DFT results

Formula & Symmetry & Method & Maximum local magnetic moment [μ_B] & J$_{s}$ [T] & Ferromagnetic stabilization energy relative to the lowest competing magnetic order [meV per magnetic atom] \\
\hline
Cs2OsO4 & P-62m & r²SCAN & 0.62 & 0.00 & -188 \\